polar orthorhombic (Pca21) ZrO2 with Gd on 6.25% of the cation sites, Ce on 3.12% of the cation sites and compensating vacancies on 1.56% of the O sites (stress-free, one quasi-random Zr29Gd2CeO63 cell) was studied in PBEsol (remark: not checked against measurements), where its arithmetic mean of the Voigt and Reuss bulk moduli equals 202 GPa and its shear modulus (Voigt–Reuss–Hill average) equals 91 GPa.
An O atom (bonded to 1 Ga and 3 Zn at 1.86 to 2.16 Å) in a-InGaZnO4 at a low density of 5.53 g/cm³ (undefected host, quenched structure no. 5) was studied in HSE06 on r2SCAN geometries (remark: such values missed their lab check; a learned potential made the glass), where its C_Q (e²qQ/h) of ¹⁷O equals 3.93 MHz.